Calculated properties

When a surface Ir atom (bonded to 9 Ir, and to C and Co of the adsorbate; 0.1 Å above the adsorbate-free surface's top heavy atom; one of 3 alike) beside intact adsorbed dicobalt hexacarbonyl tert-butylacetylene on Ir(111) (clean surface) (adsorption density 0.63 nm⁻²) is calculated with r2SCAN+rVV10 (remark: partly dissociated, with a bond stretched by over 18%; at best metastable, as a reacted form is lower), the shortest Ir-Ir bond distance is 2.69 Å, the d_max(Ir–Ir) is 2.83 Å, the distance from surface Ir to the bonded C atom of the adsorbate is 2.04 Å and the distance from surface Ir to the bonded Co atom of the adsorbate is 2.56 Å.